First-principles data

[DFT (r2SCAN)] cubic Sr4CuTi3O12 (Im-3m): magnetization = 0.071 T, spin polarization ratio at the Fermi level = 0.0 %
[r2SCAN+rVV10] TlSrSeCl (R3m): m_e* = 0.34 mₑ
[hybrid DFT (HSE06)] monoclinic Na2UTe3 (C2/m): calculated energy gap = 0.00 eV
[r2SCAN+rVV10] tetragonal SrFeSi (P4/nmm): number of 3d electrons per iron atom in filled states = 6.8, Fe 3d-band center vs. E_F (occupied states) = -2.71 eV, number of 3p electrons per silicon atom in filled states = 3.6, Si 3p-band center vs. E_F (occupied states) = -2.65 eV